| crystal | method | remark | result |
|---|---|---|---|
| single Pt atom adsorbed at an A-type, square-microfaceted step of Ir(111) | transition-state theory on PBEsol with r2SCAN+rVV10's prefactor | the same calculation in r2SCAN+rVV10 missed its lab check on barriers | adatom jump rate per path on the terrace at 25 °C 2.8e+07 s⁻¹; adatom jump rate per path on the terrace at 100 °C 2.5e+08 s⁻¹; adatom jump rate per path on the terrace at 250 °C 3.2e+09 s⁻¹; adatom jump rate per path on the terrace at 400 °C 1.3e+10 s⁻¹ |
| Al/Au(100), single adatom at a close-packed step | transition-state theory on RPBE with r2SCAN+rVV10's prefactor | the same calculation in r2SCAN+rVV10 missed its lab check on barriers; a lower route may have been missed; a lower site may have been missed | adatom jump rate per path on the terrace at 25 °C 0.0043 s⁻¹; adatom jump rate per path on the terrace at 100 °C 5.0 s⁻¹; adatom jump rate per path on the terrace at 250 °C 16000 s⁻¹; adatom jump rate per path on the terrace at 400 °C 1.3e+06 s⁻¹ |
| Mg/V(110), single adatom at a close-packed step | transition-state theory on r2SCAN+rVV10 with PBEsol's prefactor | this method missed its lab check on barriers; the search for paths was incomplete; a saddle lies slightly off the traced path; the program warned about an electronic state; only a scale, as the barrier is under 3 kT | adatom jump rate per path on the terrace at 250 °C 1.6e+11 s⁻¹; adatom jump rate per path on the terrace at 400 °C 2.7e+11 s⁻¹ |
| lone Ta adatom on stepped Re(0001) at the B step (triangular microfacet) | transition-state theory on RPBE with r2SCAN+rVV10's prefactor | the same calculation in r2SCAN+rVV10 missed its lab check on barriers | adatom jump rate per path on the terrace at 25 °C 7.1e+07 s⁻¹; adatom jump rate per path on the terrace at 100 °C 5.5e+08 s⁻¹; adatom jump rate per path on the terrace at 250 °C 5.6e+09 s⁻¹; adatom jump rate per path on the terrace at 400 °C 2e+10 s⁻¹ |
| lone Ta adatom on stepped Pt(111) at the B step (triangular microfacet) | transition-state theory on PBEsol | the same calculation in r2SCAN+rVV10 missed its lab check on barriers; the adatom is metastable, as it's lower once it enters or rearranges the surface | adatom jump rate per path on the terrace at 25 °C 2.6e+09 s⁻¹; adatom jump rate per path on the terrace at 100 °C 1.1e+10 s⁻¹; adatom jump rate per path on the terrace at 250 °C 5.6e+10 s⁻¹; adatom jump rate per path on the terrace at 400 °C 1.4e+11 s⁻¹ |
| lone Zr adatom on stepped Hf(0001) at the B step (triangular microfacet) | transition-state theory on PBEsol | the same calculation in r2SCAN+rVV10 missed its lab check on barriers; only a scale, as the barrier is under 3 kT | adatom jump rate per path on the terrace at 25 °C 4.2e+11 s⁻¹; adatom jump rate per path on the terrace at 100 °C 5.4e+11 s⁻¹; adatom jump rate per path on the terrace at 250 °C 7.2e+11 s⁻¹; adatom jump rate per path on the terrace at 400 °C 8.5e+11 s⁻¹ |
| single Mg atom adsorbed at an A-type, square-microfaceted step of Rh(111) | transition-state theory on RPBE with PBEsol's prefactor | the same calculation in r2SCAN+rVV10 missed its lab check on barriers; only a scale, as the barrier is under 3 kT | adatom jump rate per path on the terrace at 100 °C 2.2e+11 s⁻¹; adatom jump rate per path on the terrace at 250 °C 4.4e+11 s⁻¹; adatom jump rate per path on the terrace at 400 °C 6.6e+11 s⁻¹ |
| single Al atom adsorbed at an A-type, square-microfaceted step of Mg(0001) | transition-state theory on r2SCAN+rVV10 | this method missed its lab check on barriers; the adatom is metastable, as it's lower once it enters or rearranges the surface; only a scale, as the barrier is under 3 kT | adatom jump rate per path on the terrace at 25 °C 2e+11 s⁻¹; adatom jump rate per path on the terrace at 100 °C 3.3e+11 s⁻¹; adatom jump rate per path on the terrace at 250 °C 5.9e+11 s⁻¹; adatom jump rate per path on the terrace at 400 °C 8.1e+11 s⁻¹ |
| single Cu atom adsorbed at an A-type, square-microfaceted step of Os(0001) | transition-state theory on PBEsol with r2SCAN+rVV10's prefactor | the same calculation in r2SCAN+rVV10 missed its lab check on barriers; only a scale, as the barrier is under 3 kT | adatom jump rate per path on the terrace at 400 °C 1.4e+11 s⁻¹ |
| Rh/Ag(100), single adatom at a close-packed step | transition-state theory on RPBE with r2SCAN+rVV10's prefactor | the same calculation in r2SCAN+rVV10 missed its lab check on barriers; the adatom is metastable, as it's lower once it enters or rearranges the surface | adatom jump rate per path on the terrace at 25 °C 0.0024 s⁻¹; adatom jump rate per path on the terrace at 100 °C 2.7 s⁻¹; adatom jump rate per path on the terrace at 250 °C 8200 s⁻¹; adatom jump rate per path on the terrace at 400 °C 700000 s⁻¹ |
| single Ta atom adsorbed at an A-type, square-microfaceted step of Pd(111) | transition-state theory on r2SCAN+rVV10 with PBEsol's prefactor | this method missed its lab check on barriers; the adatom is metastable, as it's lower once it enters or rearranges the surface; the program warned about an electronic state; the slab's magnetism may be an artefact; the prefactor is assumed, and may be tenfold off | adatom jump rate per path on the terrace at 25 °C 1e+10 s⁻¹; adatom jump rate per path on the terrace at 100 °C 3.3e+10 s⁻¹; adatom jump rate per path on the terrace at 250 °C 1.2e+11 s⁻¹ |
| a single Pt adatom at an A step (with a square microfacet) of Cu(111) | transition-state theory on PBEsol with r2SCAN+rVV10's prefactor | the same calculation in r2SCAN+rVV10 missed its lab check on barriers; the adatom is metastable, as it's lower once it enters or rearranges the surface | adatom jump rate per path on the terrace at 25 °C 4.5e+10 s⁻¹ |
| Ti/Nb(110), single adatom at a close-packed step | transition-state theory on r2SCAN+rVV10 with PBEsol's prefactor | this method missed its lab check on barriers; functionals disagree on its spin; the slab's magnetism may be an artefact; only a scale, as the barrier is under 3 kT | adatom jump rate per path on the terrace at 250 °C 1.2e+11 s⁻¹; adatom jump rate per path on the terrace at 400 °C 2.2e+11 s⁻¹ |
| lone Ru adatom at a B step of Ru(0001) whose edge carries Ta in every third site, the step having a triangular microfacet | transition-state theory on RPBE with PBEsol's prefactor | the same calculation in r2SCAN+rVV10 missed its lab check on barriers; the added element's arrangement is assumed | adatom jump rate per path on the terrace at 25 °C 2.9 s⁻¹; adatom jump rate per path on the terrace at 100 °C 790 s⁻¹; adatom jump rate per path on the terrace at 250 °C 470000 s⁻¹; adatom jump rate per path on the terrace at 400 °C 1.6e+07 s⁻¹ |
| a single Cr adatom at an A step (with a square microfacet) of Ni(111) | transition-state theory on RPBE | the same calculation in r2SCAN+rVV10 missed its lab check on barriers; only a scale, as the barrier is under 3 kT | adatom jump rate per path on the terrace at 25 °C 3.7e+11 s⁻¹; adatom jump rate per path on the terrace at 100 °C 4.9e+11 s⁻¹; adatom jump rate per path on the terrace at 250 °C 6.8e+11 s⁻¹; adatom jump rate per path on the terrace at 400 °C 8.1e+11 s⁻¹ |
| a single Al adatom at a B step (with a triangular microfacet), with Ta in every second site of its edge, of Al(111) | transition-state theory on RPBE with r2SCAN+rVV10's prefactor | the same calculation in r2SCAN+rVV10 missed its lab check on barriers; the added element's arrangement is assumed; only a scale, as the barrier is under 3 kT | adatom jump rate per path on the terrace at 25 °C 1.9e+12 s⁻¹; adatom jump rate per path on the terrace at 100 °C 2.1e+12 s⁻¹; adatom jump rate per path on the terrace at 250 °C 2.2e+12 s⁻¹; adatom jump rate per path on the terrace at 400 °C 2.3e+12 s⁻¹ |